Calculated properties

Q: What does the study of a defect (r2SCAN+rVV10, against HSE06's band edges) give for a substitutional Ge impurity at the As site (GeAs) in BiAs₃O₆ (#4)?
A: The dopant E_form (mid-gap Fermi level) is 1.13 eV.

Q: What does r2SCAN+rVV10 give for HgSn₁₅S₁₆ (#36)?
A: The B0 is 30 GPa.